Simulation summary

| Crystal | Space group | Method | Remark | Enthalpy of formation [eV/atom] |
|---|---|---|---|---|
| Sc5Si2Te2 | Cmce, #64 | HSE06 | doubtful: it includes the strain energy of another functional's geometry | -1.07 |